DFT results

r²SCAN run on hexagonal hafnium metal (Hf) (P6_3/mmc), Cl(i) center, lowest-energy site, Cl coordinated by 6 Hf finished: shortest chlorine-hafnium distance = 2.43 angstrom, distance from Cl to the nearest ideal Hf lattice site = 2.23 angstrom